formula  system  method  remark  result
gas-phase dissociative ionization e⁻ + GaCl2(NHtBu) → GaCl(NHtBu) + Cl⁺ + 2 e⁻  -  r²SCAN-D4//ωB97X-D3(BJ)  not checked against measurements  thermochemical threshold energy at 0 K 17.29 eV
restructured a-Si3N4 with NH2 and NH  recoil ejection of H from the surface, 5.724 eV H recoil perpendicular to and away from the surface, outermost site, 1 H–N surface bond, cell area 1.16 nm², 0 K, one run  r²SCAN molecular dynamics  a learned potential made the glass  greatest force pulling the H back 5.45 eV/Å; rise of the H at the greatest force 0.53 Å; angle of its flight from the normal (as the H comes clear) 45 degrees; kinetic energy of its lateral motion (as the H comes clear) 0.21 eV; kinetic energy of the slab (as the H comes clear) 0.24 eV; largest displacement in the slab (as the H comes clear) 0.74 Å